Simulation summary

Q: What does HISS+SOC give for Hf3TiC2N2 (space group Cmmm)?
A: The calculated energy band gap is 0.00 eV.

Task: estimate the RS-DDH+SOC result for rhombohedral Y2OSeF2 (space group R-3m, No. 166).
Answer: calculated energy band gap 4.06 eV